{"compound": "rhombohedral MgCdS2", "space_group": "R3m, #160", "system": "+0.75% biaxial strain in the (0001) plane", "method": "PBEsol+D3(BJ)", "energy relative to the unstrained cell [meV/atom]": 0.754, "mean in-plane stress, positive in tension [GPa]": 0.719}
{"compound": "Zr2VAl3", "space_group": "R-3m", "system": "+2.4% uniaxial strain along [0001]", "method": "PET-OMat-S (machine-learned potential)", "energy relative to the unstrained cell [meV/atom]": 4.560, "uniaxial stress, positive in tension [GPa]": 3.535}